DFT results

Calculations on NaSn4Se5 [I4/m, #87] with r2SCAN+rVV10, Reuss's bound at 300 K yield a bulk modulus in the Reuss approximation at T = 300 K from the r2SCAN meta-GGA of 44.5 GPa. With r2SCAN, we obtain for ScRu2Al(110) [Fm-3m, #225] an electron work function of 4.39 eV.